Computed values

formula	space group	system	method	remark	vertical photoluminescence energy for electron capture at charge +3 [eV]	vertical optical ionization energy, electron to the conduction band, initial charge state +2 [eV]
monoclinic HfO2	P21/c, #14	V_O-F_O complex, 3-fold Hf-coordinated O site (mean distance 2.08 Å) and 3-fold Hf-coordinated O site (mean distance 2.08 Å), total magnetic moment 0 μB for q = +3 and 1 μB for q = +2	DFT-HSE06	the pair isn't bound at some charges; such energies were too low in their lab check	0.92	3.53